DFT results

Compound, Symmetry, Case, Method, Remark, Work function φ [eV]
MoSeTe, Pmn2₁, "freestanding sheet, layer count 2", DFT-LDA, doubtful, 4.59
(010)-oriented SnZnHf₄ surface, C2/m, 5.4 Å slab, DFT-LDA, -, 3.55